PET-OMat-S (machine-learned potential) predicts that YCoFeSiGe in Pmn21 (2 + 2 superlattice) has a bulk modulus B of 134 GPa.

PET-MAD-S 1.6 (machine-learned potential) gives Rb2CuAuC4 in P4/mmm (1 + 1 superlattice) a bulk modulus B of 33 GPa.

r2SCAN gives Sr2AgHgBi2 in P3m1 (1 + 1 superlattice) (remark: doubtful: it relaxed to a cell whose proportions differ from the given one's by over 8%) a bulk modulus B of 36 GPa.

HSE06 gives FrZnAs in P-6m2 a bulk modulus B of 31 GPa.

PBEsol predicts that Pt2Ag in P-3m1 has a bulk modulus B of 225 GPa.

As measured, AgGaS2 (chalcopyrite, I-42d) has a bulk modulus of 67 GPa. HSE06 predicts that AgGaS2 in P-4m2 has a bulk modulus B of 65 GPa.

PET-OMAD-S (machine-learned potential) predicts that Nb2V2PdIn in Cmm2 (periodic 2/2 multilayer) has a bulk modulus B of 158 GPa.

MACE-MPA-0 (machine-learned potential) gives CrRu3Zn2 in P4/mmm a bulk modulus B of 191 GPa.

PET-OMAD-S (machine-learned potential) gives Sr4CdInSi2 in Pmm2 (periodic 1/1 multilayer) a bulk modulus B of 33 GPa.

SevenNet-0 (machine-learned potential) predicts that Zr2NbVC2N2 in P2/m (periodic 2/2 multilayer) has a bulk modulus B of 259 GPa.

PET-OMat-S (machine-learned potential) gives La2Co2NiPt in Pmma (periodic 1/1 multilayer) a bulk modulus B of 89 GPa.

SevenNet-0 (machine-learned potential) predicts that YCo2Ge in Cmcm has a bulk modulus B of 128 GPa.

In the lab, BaO (halite, Fm-3m) shows a bulk modulus of 66.2 GPa (298 K, isothermal, K' fixed at 5.7). WC predicts that NiAs-type BaO in P63/mmc has a bulk modulus B of 80 GPa.

SevenNet-l3i5 (machine-learned potential) gives ordered Sr1.5Ca1.5Zn in Pmma (periodic 2/2 multilayer) a bulk modulus B of 14 GPa.

MACE-MPA-0 (machine-learned potential) predicts that ordered RhSn0.5Si0.5S in P-1 (periodic 4/4 multilayer) has a bulk modulus B of 118 GPa.

PET-MAD-S 1.6 (machine-learned potential) predicts that Zr2CN in Pmmm (3 + 3 superlattice) has a bulk modulus B of 213 GPa.